Simulation summary

At the HSE level, AgIn2SbTe2 in I-4m2 shows a calculated E_g^dir of 0.476 eV and a hole conductivity effective mass (directional harmonic mean) of 0.121 mₑ.

According to GGA-PBEsol, Mn6Bi3Se2S in C2/m, monoclinic (remark: not the ground state) has a formation energy per atom of 0.04 eV atom⁻¹.

At the GFN1-xTB (tight binding) level, Si3Ge2Sn in I-4m2, tetragonal (-2.4% uniaxial strain along [001]) (remark: without LO-TO splitting) shows a maximum zone-center phonon frequency (no LO-TO splitting) of 424 cm^-1.

At the GGA-PBEsol level, InGaAl2N4 in C2/m, monoclinic (at 7.5 GPa) shows a calculated energy band gap of 2.24 eV.

At the PET-OMat-S (machine-learned potential) level, VW2Mo5 in I4/mmm shows a formation energy per atom of -0.06 eV atom⁻¹.

At the GGA-PBEsol level, Ta2Ru2IrCo3 in C2/m, monoclinic shows a formation energy per atom of -0.27 eV atom⁻¹.

According to HSE, ScZrTi2Sb2 in I4mm, tetragonal has an elastic stiffness coefficient c33 of 201.6 GPa, an elastic stiffness coefficient c44 of 65.37 GPa, a Hill-averaged Poisson ratio of 0.273, a longitudinal wave velocity of the polycrystalline aggregate of 5.510 km s⁻¹, a polycrystalline transverse sound velocity of 3.081 km s⁻¹ and a Debye temperature from elastic wave velocities of 373.2 K.

According to revTPSS, Ni2GaAl in P4/mmm has a V/N of 11.7 Å³/atom.

According to r²SCAN+D3(BJ), Mg2AsSbO6 in R-3, rhombohedral has an average electron effective mass of 0.45 mₑ.

At the GGA-PBEsol level, CsRb2KF4 in Imm2, orthorhombic shows a V/N of 23.1 Å³/atom.

According to WC, Ni2AuSn2 in P3m1, trigonal (at 3 GPa) has a lowest ω_opt(Γ) (< 0 if imaginary) of 76.59 cm^-1.

At the HSE level, InAl2B2N5 in Imm2 shows a lowest ω_opt(Γ) (< 0 if imaginary) of 139.4 cm^-1.

At the r²SCAN+D4 level, Ca2MgO3 in Immm, orthorhombic (at 1.5 GPa) shows a V/N of 12.1 Å³/atom.

According to LDA, ZrTaSeTe3 in P3m1, trigonal (-0.5% biaxial strain in the (0001) plane) has a D(E) averaged from about 0.2 eV below to about 0.2 eV above E_F of 0.530 states/eV per atom.

At the GGA-PBEsol level, WC-type ZrTe (+2.4% biaxial strain in the (10-10) plane) shows a calculated energy band gap of 0.00 eV.

At the r²SCAN+rVV10 level, Mg2PtO4 in Pbam shows an average electron effective mass of 0.83 mₑ.